W(110) (clean) vs. a-HfO2 (6.7 OH nm⁻²), initial uptake of tetrakis(dimethylamido)hafnium after the inhibitor butanal (100 Pa; a full layer wherever it stays), precursor partial pressure 10 Pa / transition-state theory on rev-vdW-DF2//r2SCAN+rVV10 (no better than guessing on published processes) (remark: this method missed its lab check on sticking probabilities; first steps on ideal surfaces, not a film's selectivity; one patch of a glass that a learned potential made; this approach missed its lab check on selectivity; uptake on HfO2 is rough; uptake on W(110) may be too high) / log10 of the W(110)/HfO2 uptake rate ratio at 150 °C: -19.7 / log10 of the W(110)/HfO2 uptake rate ratio at 250 °C: -18.0 / log10 of the W(110)/HfO2 uptake rate ratio at 350 °C: -16.6